Computed values

Crystal  Functional  Remark  Energy change of the surface reaction, each species adsorbed on its own [eV]
conversion of adsorbed CH3NC(CH3)NCH2 and adsorbed oxygen into adsorbed CH3NC(CH3)NCH and adsorbed OH on Ru(10-15)  optB88-vdW//rev-vdW-DF2  not checked against measurements  0.41